r²SCAN+rVV10 run on isolated Mo atom on Cu(100) precovered with 1/4 monolayer of I (remark: this method missed its lab check on metal adatoms; the added element's arrangement is assumed) finished: E_ads (vs. isolated atom, negative = bound) = -3.048 eV